First-principles data

Compound	Space group	System	Method	Remark	Distance from the Ca atom to its nearest neighbour, N (charge -1) [Å]	Displacement of the Ca atom from the lattice site (charge -1) [Å]	Distance from the Ca atom to its nearest neighbour, N (charge -2) [Å]	Displacement of the Ca atom from the lattice site (charge -2) [Å]
orthorhombic Si2CN4	No. 41	Ca_C center	r²SCAN	this charge state isn't settled	2.24	1.91	2.09	1.79